First-principles data

Sr2TaSnO6 (P4/mmm, no. 123)
functional: PBEsol
heat of formation: -2.63 eV/atom

Sn5Ge7 (C2, no. 5)
functional: PBEsol
heat of formation: 0.11 eV/atom

In2AlGaTe6 (P1, no. 1)
functional: PBEsol
heat of formation: -0.28 eV/atom

TiPtS3Se, 2D sheet
functional: PBE
heat of formation: -0.78 eV/atom

La2FeAlO6 (P4/mmm, no. 123)
functional: RPBE
remark: doubtful: it includes the strain energy of another functional's geometry
heat of formation: -2.70 eV/atom

ZrNbSn2S4Se4 (P3m1)
functional: rev-vdW-DF2
heat of formation: -0.82 eV/atom

Mg2CdWTe6 (Imm2, no. 44)
functional: SCAN
remark: doubtful: it includes the strain energy of another functional's geometry
heat of formation: -0.09 eV/atom

CsTlClF2 (Imm2, no. 44)
functional: r²SCAN+D3(BJ)
heat of formation: -2.17 eV/atom

ZrTiPd2Si4 (Pm, no. 6)
functional: PET-OMAD-S (machine-learned potential)
heat of formation: -0.59 eV/atom

Cr3Mn3Ge2 (P-6m2, no. 187)
functional: MACE-MPA-0 (machine-learned potential)
heat of formation: -0.02 eV/atom

Al2CoCu (P4/mmm, no. 123)
functional: PET-OMat-S (machine-learned potential)
heat of formation: -0.41 eV/atom

ZnFeO2 (P4/mmm, no. 123)
functional: rev-vdW-DF2
heat of formation: -1.02 eV/atom

WTi3Si2Ge2 (Pm)
functional: PET-OMat-S (machine-learned potential)
heat of formation: -0.33 eV/atom

YTiFe2Co2 (Imm2, no. 44)
functional: MACE-MPA-0 (machine-learned potential)
heat of formation: -0.18 eV/atom

PtNi3Ge2Si2 (Pm, no. 6)
functional: PBE
heat of formation: -0.44 eV/atom

strontium lanthanum gallate (I4mm, no. 107)
functional: r²SCAN+rVV10
remark: doubtful: it includes the strain energy of another functional's geometry
heat of formation: -3.11 eV/atom

BaPbNb2O6 (P4mm, no. 99)
functional: PBE
remark: doubtful: it includes the strain energy of another functional's geometry
heat of formation: -2.59 eV/atom

AgCu2Sn (F-43m, no. 216)
functional: PBE
heat of formation: 0.13 eV/atom

Ti3TaSi3Ge (Pm, no. 6)
functional: r2SCAN
remark: doubtful: it includes the strain energy of another functional's geometry
heat of formation: -0.65 eV/atom

CdZnGa4O8 (C2/m, no. 12)
functional: r²SCAN+D3(BJ)
remark: doubtful: it includes the strain energy of another functional's geometry
heat of formation: -1.84 eV/atom

C15 CaAl2
functional: PBEsol
remark: doubtful
heat of formation: -0.34 eV/atom
experiment: formation enthalpy -100 kJ/mol

B2 PdMg
functional: LDA
heat of formation: -0.76 eV/atom

MgZnFe2F10 (C2, no. 5)
functional: r2SCAN
remark: not the ground state
heat of formation: -2.81 eV/atom

HgSiNP (P3m1, no. 156)
functional: PBE
heat of formation: 0.16 eV/atom